DFT results

HgZn2CdTe4 (space group Pm) was studied in optB88-vdW (remark: doubtful: it includes the strain energy of another functional's geometry), where its energy of mixing from HgZn3Te4 and HgCd3Te4 in the Pmm2 structure equals 2.977 meV/atom.